At the ωB97M-V/SMD//B3LYP-D4 level, the intermediate in the aqueous cleavage of the Si-O bond of Si(OSiH3)3-OH (a cluster model of SiO2) by water (helped by HF) (3 further explicit waters, etchant at 1 mol/L, associative path; at this point: adduct) shows a Wiberg bond order (WBO) of the silicon–oxygen bond to the leaving group of 0.34, an intrinsic atomic orbital (IAO) charge on the Si center of 1.88 e and a q_IAO(leaving O) of -0.70 e.
According to ωB97M-V/SMD//B3LYP-D4, the second transition state in the aqueous cleavage of the Si-O bond of Si(OH)3-OB(OH)3⁻ (a cluster model of borosilicate glass) by H2PO4⁻ (3 further explicit waters, etchant at 1 mol/L, associative path; at this point: Si-O breaks) (remark: continuum solvation is poor at so high a charge) has a Wiberg bond order (WBO) of the silicon–oxygen bond to the leaving group of 0.21, an intrinsic atomic orbital (IAO) charge on the Si center of 1.88 e and a q_IAO(leaving O) of -0.76 e.
According to ωB97M-V/SMD//B3LYP-D4, the second intermediate in the aqueous cleavage of the Si-O bond of SiF3-OGa(OH)2(H2O) (a cluster model of a silicate of Ga) by water (3 further explicit waters, in pure water, associative path; at this point: adduct) has a Wiberg bond order (WBO) of the silicon–oxygen bond to the leaving group of 0.58, an intrinsic atomic orbital (IAO) charge on the Si center of 2.02 e and a q_IAO(leaving O) of -0.83 e.
According to ωB97M-V/SMD//B3LYP-D4, the third intermediate in the aqueous cleavage of the Si-O bond of Si(NH2)3-OSiH3 (a cluster model of silicon oxynitride) by HF with HCl (3 further explicit waters, etchant at 1 mol/L, its parts already together, associative path; at this point: adduct) has a Wiberg bond order (WBO) of the silicon–oxygen bond to the leaving group of 0.57, an intrinsic atomic orbital (IAO) charge on the Si center of 1.79 e, a q_IAO(leaving O) of -1.04 e and a Wiberg bond index of the newly formed Si–F bond of 0.48.
At the ωB97M-V/SMD//B3LYP-D4 level, the first transition state in the aqueous cleavage of the Si-O bond of Si(OH)3-OGe(OH)3 (a cluster model of SiGe's oxide) by OH⁻ with N(CH3)4⁺ (3 further explicit waters, etchant at 1 mol/L, its parts already together, associative path; at this point: Si-O forms and H transfer) shows a Wiberg bond order (WBO) of the silicon–oxygen bond to the leaving group of 0.68, an intrinsic atomic orbital (IAO) charge on the Si center of 1.86 e, a q_IAO(leaving O) of -0.99 e and a WBI of the forming Si–O bond of 0.43.
According to ωB97M-V/SMD//B3LYP-D4, the second transition-state structure of HF2⁻-induced Si-O bond rupture in aqueous Si(CH3)(OH)2-OSiH3 (low-k OSG cluster) (1 further explicit water, etchant at 1 mol/L, associative path; at this point: Si-O breaks and H transfer) has a Wiberg bond order (WBO) of the silicon–oxygen bond to the leaving group of 0.23, an intrinsic atomic orbital (IAO) charge on the Si center of 1.84 e and a q_IAO(leaving O) of -0.90 e.
At the ωB97M-V/SMD//B3LYP-D4 level, the first transition state in the aqueous cleavage of the Si-O bond of Si(CH3)2-O in the ring Si(CH3)2O(SiH2O)2 (a cluster model of a low-k organosilicate) by HF2⁻ (3 further explicit waters, etchant at 1 mol/L, associative path; at this point: Si-F forms) shows a Wiberg bond order (WBO) of the silicon–oxygen bond to the leaving group of 0.56, an intrinsic atomic orbital (IAO) charge on the Si center of 1.68 e, a q_IAO(leaving O) of -0.98 e and a WBI of the forming Si–F bond of 0.14.